## amorphous In-Ga-Zn oxide (In:Ga:Zn = 1:1:2), Zn atom (bonded to 4 O; 3.95 Å from the defect) at an O vacancy (charge 0; the missing O was bonded to 3 In and 1 Zn; nearest metals In at 1.8 Å, Zn at 1.8 Å, In at 2.2 Å, In at 2.9 Å and Zn at 3.7 Å)
r2SCAN results
remark: not checked against measurements; a learned potential made the glass; with the core hole its sign may differ
initial-state Zn 1s core-level shift (CLS) from the mean Zn binding energy in the defect-free film: 0.14 eV
initial-state Zn 1s core-level binding energy shift relative to the same atom in the defect-free structure: 0.09 eV

## bare α-Al2O3(0001), O atom (bonded to H and C) of intact adsorbed HCOOH, coverage 0.73 per nm²
r2SCAN on r2SCAN+rVV10 geometries results
remark: at best metastable, as a reacted form is lower; less sure, as electrons probably drifted into a level that the hole pulls down
Q_Bader of O (final state, incl. core-hole charge): -0.70 e
number of electrons gained by the adsorbate on core-hole formation from Bader analysis, which overestimates the charge transfer: 0.30

## hydrogen-terminated silicon (110) surface with one H atom on each topmost Si, reaction SnCl4 → SnCl3* + Cl* (opening one of the surface's Si-Si bonds), surface cell area 1.25 nm²
HSE06-D3(BJ)//r2SCAN+rVV10 results
remark: r2SCAN+rVV10 missed its lab check on barriers; a lower path may exist
activation barrier from the adsorbed state: 2.20 eV
transition-state energy relative to the separated reactants: 1.72 eV

## BCl3(ads) on Cu(111)
detailed balance with unit sticking on rev-vdW-DF2 results
remark: this method missed its lab check on binding energies
lg(k_des/s⁻¹) at T = 200 °C: 12.0
lg(k_des/s⁻¹) at T = 300 °C: 12.6
lg(k_des/s⁻¹) at T = 400 °C: 13.0

## gadolinium- and germanium-doped Pca2_1 Hf0.5Zr0.5O2 with the two dopants on 12.5% and 6.25% of the cation sites respectively and 3.12% of the O sites vacant for charge compensation, zero external stress, one Hf13Zr13Gd4Ge2O62 SQS supercell, one domain, index 1 for the long axis and 3 for the polar axis, pointing along P relative to fluorite
r2SCAN results
remark: not checked against measurements
C11: 312 GPa
C22: 359 GPa
C33: 355 GPa
C23: 123 GPa
C13: 103 GPa
C12: 128 GPa

## α-MoSi2, In_Mo defect
r2SCAN results
remark: not checked against measurements
lowest principal elastic dipole moment (positive sign: defect expands the lattice): 8.2 eV
intermediate eigenvalue of the elastic dipole tensor (positive for lattice expansion): 18.2 eV
largest principal value of the elastic dipole tensor (positive for lattice expansion): 18.2 eV

## monoclinic Ga2O3, Cu_Ga defect, charge 0, spin 1, on the Ga site with 6 O at a mean 2.00 Å, about Cs symmetry, nucleus: Ga with 4 O at 1.83 to 1.87 Å, 3.28 Å from the atom with the most spin
HSE06 results
⁶⁹Ga quadrupolar coupling constant CQ: 15.5 MHz
quadrupole asymmetry parameter: 0.85
atomic spin population (Voronoi partitioning): 0.000 electrons
s contribution to the site's PAW-sphere spin magnetisation: -0.001 electrons
site-projected net spin of p character (PAW sphere): -0.001 electrons
Nd↑ − Nd↓ in the atom's PAW sphere: 0.002 electrons

## second intermediate in the aqueous cleavage of the Si-N bond of Si(NH2)(OH)2-NHSiH3 (a cluster model of silicon nitride) by HF with H3O⁺, 3 further explicit waters, etchant at 1 mol/L, its parts already together, associative path; at this point: adduct
ωB97M-V/SMD//B3LYP-D4 results
bond order (Wiberg) of the Si–N linkage to the departing fragment: 0.47
IAO net charge q(Si) of the central atom: 1.89 e
IAO-derived partial atomic charge on the N being displaced: -0.94 e
new-bond Si–F Wiberg index: 0.59

## In-Ga-Zn oxide (amorphous, 10:1:1 metal atomic ratio), In atom (bonded to 5 O at 2.14 to 2.21 Å), quenched sample no. 4, free of defects
LAK on r2SCAN geometries results
remark: such values missed their lab check, which had only other elements; a learned potential made the glass
nuclear quadrupole interaction constant C_Q(¹¹⁵In): 177 MHz

## two-atom system of uncharged Be and Ir in free space, lowest-energy electronic solution found, vs. two non-interacting atoms
scalar-relativistic Hartree-Fock results
remark: not checked against measurements; lacks spin-orbit coupling, which matters here
energy relative to the separated atoms at R = 0.7 Å: 162.3 eV
energy relative to the separated atoms at R = 0.8 Å: 97.33 eV
energy relative to the separated atoms at R = 0.9 Å: 59.37 eV
energy relative to the separated atoms at R = 1 Å: 36.94 eV
energy relative to the separated atoms at R = 1.1 Å: 23.46 eV
energy relative to the separated atoms at R = 1.2 Å: 14.86 eV

## isolated cobalt adatom at a B step on Co(0001)
transition-state theory on r2SCAN+rVV10 with RPBE's prefactor results
remark: this method missed its lab check on barriers
single-path rate of adatom descent at the step via the hopping mechanism at 25 °C: 0.016 s⁻¹
single-path rate of adatom descent at the step via the hopping mechanism at 100 °C: 12 s⁻¹
single-path rate of adatom descent at the step via the hopping mechanism at 250 °C: 22000 s⁻¹
single-path rate of adatom descent at the step via the hopping mechanism at 400 °C: 1.4e+06 s⁻¹

## CH3CHCHC(ads) → CH3CCHC(ads) + H(ads) on the Ru(10-11) surface
optB88-vdW//rev-vdW-DF2 results
remark: not checked against measurements
reaction energy with each species adsorbed separately: -0.24 eV

## RuAl (No. 221), step running parallel to [011] on Al-terminated (100) terraces, unreconstructed, one layer high, from the vicinal (5 -1 1) surface with terraces 10.5 Å wide, third lowest-energy edge termination in PBEsol at midway chemical potentials, whose least coordinated atom is Al with 7 neighbours, with 1 fewer Al atom per period than the crystal and its terraces would have, mean over the Al atoms with 9 neighbours within 3.09 Å
PBEsol results
outward displacement from the bulk position normal to the vicinal surface: -0.17 Å
average change from bulk in the lengths of bonds to neighboring atoms: -2.4 %

## splitting of CCCHCHCCO* into co-products CCHCHCC* and CO* on the (111) face of molybdenum
harmonic transition-state theory on RPBE//rev-vdW-DF2 results
remark: the saddle has no imaginary mode on a rigid slab; a lower minimum than the products' lies just after the saddle
log10(k_rev/s⁻¹) at 300 °C, per site at unit coverages: 10.7

## Ta(HCl)NCl3 adsorbed on the nitrogen-terminated (10-11) face of epsilon-phase TaN
optB88-vdW//rev-vdW-DF2 results
remark: the same calculation in rev-vdW-DF2 missed its lab check; some starts fell apart, so it may be short-lived
E_f (vs. Ta(s), HCl(g), NH3(g), H2(g)): -7.69 eV

## amorphous InGaZnO4, O atom (bonded to 1 In, 1 Ga and 1 Zn; 3.78 Å from the defect) at interstitial H (charge +1; as a hydroxyl; nearest metals Ga at 2.5 Å, Zn at 2.6 Å, Zn at 2.7 Å, In at 2.7 Å and Zn at 3.1 Å)
LAK on r2SCAN geometries results
remark: such values missed their lab check; a learned potential made the glass
NQCC C_Q for ¹⁷O: 3.15 MHz

## non-crystalline In-Zn oxide of metal composition In:Zn = 5:1, In atom (bonded to 6 O at 2.07 to 2.50 Å), quenched sample no. 2, free of defects
r2SCAN with semicore states results
remark: such values missed their lab check, which had only other elements; a learned potential made the glass; the sign means little, as η is near 1
nuclear quadrupole interaction constant C_Q(¹¹⁵In): 255 MHz

## non-crystalline In-Ga oxide of metal composition In:Ga = 1:1, mean spectrum of 8 random O atoms, no defects, quench #1, broadening = 1 eV, energy calibrated to expt. ZnO peak
r2SCAN with a full core hole results
remark: not checked against measurements; a learned potential made the glass
maximum cross-section σ_max of the 1st of 2 O K-edge absorption peaks: 0.89 Mb
cross section at the 2nd of 2 maxima in the O K-edge NEXAFS: 0.71 Mb

## gas-phase DEA reaction MoOCl2 + e⁻ → MoCl2 + O⁻
PBE0-D3(BJ)//ωB97X-D3(BJ) results
remark: not checked against measurements
reaction threshold energy from thermochemistry at 0 K: 5.07 eV

## polar orthorhombic ZrO2 (space group Pca2₁), stress-free, uniform polarization reversal through the tetragonal structure
r2SCAN+rVV10 results
cell volume per cation at the saddle point: 33.97 Å³
calculated electronic band gap (at the transition state): 4.67 eV

## Hf(NH2)Cl3* + H* → Hf(NH2)Cl2* + HCl* on HfN(100) (Hf/N termination)
optB88-vdW//rev-vdW-DF2 results
remark: the same calculation in rev-vdW-DF2 missed its lab check; the program warned about an electronic state; freeing the products takes more than this barrier; a much lower path may exist; probably too high; only an estimate, as no saddle converged; a reactant or product has no intact minimum
ΔE‡ from the separately adsorbed reactants: 3.18 eV

## Rh, Rh-vacancy-assisted migration of Rh-site Co, path: the lowest for long-range travel
PBEsol results
remark: this method missed its lab check
minimum eigenvalue of ΔPij = Pij(saddle) − ⟨Pij(ground state)⟩, averaged over orientations, P being the elastic dipole tensor (positive for expansion): 0.0 eV
middle eigenvalue of ΔP = P_saddle − ⟨P_ground state⟩, with ⟨ ⟩ the average over orientations (positive for lattice expansion): 0.7 eV
ΔP_max, largest principal elastic dipole of the transition state after subtracting the orientation-averaged ground-state dipole (positive for dilatation of the crystal): 11.2 eV

## gas-phase dissociative ionization e⁻ + SiH2(OiPr) → SiH(OiPr)⁺ + H + 2 e⁻
ωB97M-V//ωB97X-D3(BJ) results
remark: not checked against measurements
reaction threshold energy from thermochemistry at 0 K: 10.37 eV

## clean C54-TiSi2(001), C atom (bonded to O and W, and to Ti of the surface) of intact adsorbed W(CO)6, adsorption density 0.64 nm⁻²
RPBE ΔSCF on r2SCAN+rVV10 geometries results
remark: its lab check passed, but had no case like this; the thin slab distorts; the surface is metastable, as it has a lower form; at best metastable, as a reacted form is lower
Fermi-referenced C 1s XPS binding energy calibrated to a single measured peak: 285.43 eV

## the gas-phase dissociative ionization e⁻ + InHFCl → InHF⁺ + Cl + 2 e⁻
ωB97M-V//ωB97X-D3(BJ) results
remark: not checked against measurements
reaction threshold energy from thermochemistry at 0 K: 11.60 eV

## the 180° domain wall on (100) in tetragonal KNbO3, at -1% biaxial strain across the polar axis
r2SCAN+rVV10 results
remark: not checked against measurements
σDW: 16.9 mJ/m²
change in polarization across the domain wall: 90.5 μC/cm²
dilatation normal to the domain wall: 1 pm
largest Bloch-like polar displacement in the wall: 0.000 Å

## amorphous SiO2 (low density), one CO molecule
rev-vdW-DF2 on r2SCAN+rVV10 geometries results
remark: not checked against measurements; the glass is a bond-switching model
median over 5 cells of the minimum solution energy (relative to the free gas, negative if bound): -0.27 eV

## crystalline Re(CO)5Br, molecular solid crystallizing in Pnma with 4 formula units in the primitive cell
PBE0-D4//rev-vdW-DF2 results
remark: the same calculation in rev-vdW-DF2 missed its lab check on differences between like compounds; melting and decomposition are ignored; this method overstates metal-organics' vapor pressures, on average over tenfold
log₁₀[p_vap(0 °C)/Pa]: -2.2
log₁₀[p_vap(25 °C)/Pa]: -0.7
log₁₀[p_vap(50 °C)/Pa]: 0.6
log₁₀[p_vap(100 °C)/Pa]: 2.6
subl. temp. (VP = 1 mmHg): 361 K

## pristine TiN(100), reaction Mo(PhEt)2 → Mo(PhEt)* + PhEt* (Mo(PhEt)2 = bis(ethylbenzene)molybdenum) at a full inhibitor layer of ethanol (bound by EtOH → C2H5O* + ½ H2; 6.7 per nm²), less one molecule per cell,, 1.78 nm² slab cell, gas phase at 10 Pa
transition-state theory on optB88-vdW//r2SCAN+rVV10 results
remark: not checked against measurements; a by-product's leaving isn't counted; from a constrained structure, not a true saddle; with estimated vibrations
log10 of the net rate per site in s⁻¹ at 150 °C, ignoring competing reactions: -31.0
log10 of the net rate per site in s⁻¹ at 250 °C, ignoring competing reactions: -25.5
log10 of the net rate per site in s⁻¹ at 350 °C, ignoring competing reactions: -21.6

## clean monoclinic HfO2(-111), ordered monolayer of the sulfonic acid C8H18O3S (R-SO3H → RSO3* + H*, R = octyl, H* on a surface anion)
BEEF-vdW on rev-vdW-DF2 geometries results
remark: not checked against measurements; a small difference, which magnifies errors
ΔE per added molecule (2.29 → 4.58 molecules/nm², ΔE < 0 favorable): -1.2 eV

## two-atom system of uncharged Cu and Mo in free space, lowest-energy electronic solution found, vs. two non-interacting atoms
scalar-relativistic Hartree-Fock results
remark: not checked against measurements
energy relative to the separated atoms at R = 0.3 Å: 7827.4 eV
energy relative to the separated atoms at R = 0.35 Å: 5263.6 eV
energy relative to the separated atoms at R = 0.4 Å: 3652.7 eV
energy relative to the separated atoms at R = 0.45 Å: 2600.5 eV
energy relative to the separated atoms at R = 0.5 Å: 1909.1 eV
energy relative to the separated atoms at R = 0.6 Å: 1034.2 eV

## lanthanum replacing hafnium paired with a vacancy of oxygen at the 180-degree domain wall on (010) in polar orthorhombic (Pca21) HfO2, tetragonal mode preserved across the wall, polar layers in registry, charge state +1, defect pair at (0, 0, 0) and (-0.25, -0.25, -0.25) in the nonpolar parent cell, 3-fold coordinated O site, one pair per 53 Å² of wall, wall motion with O remaining inside its cation tetrahedron
r2SCAN on r2SCAN+rVV10 geometries results
remark: not checked against measurements
pristine-wall migration barrier for the same area of wall: 0.282 eV